Computed values

formula, space group, case, method, substitutional energy [eV]
YAgCs2Cl6, I4/mmm, "Te incorporated on the Cl sublattice, substitution level 1/18", PET-OMat-S+D3(BJ) (machine-learned potential), 3.48